an O vacancy in amorphous InGaZnO4, 168-atom sample no. 8 by HSE06 (relaxed in HSE06) + transition-state theory with r2SCAN prefactors (remark: a learned potential made the glass; not checked against measurements; corrected for the glass's own relaxation; a lower path may be missing) -> activation energy of the defect's diffusivity (charge +2, 100 to 400 °C) 1.39 eV, log10 of the diffusivity's Arrhenius prefactor in cm²/s (charge +2, 100 to 400 °C) -1.3
O-site vacancy in 2:1 In:Zn amorphous oxide (cation atomic ratio), structure 5, 168 atoms per cell by HISS + transition-state theory with r2SCAN prefactors (remark: a learned potential made the glass; not checked against measurements; corrected for the glass's own relaxation) -> activation energy of the defect's diffusivity (charge +2, 100 to 400 °C) 1.16 eV, log10 of the diffusivity's Arrhenius prefactor in cm²/s (charge +2, 100 to 400 °C) -0.7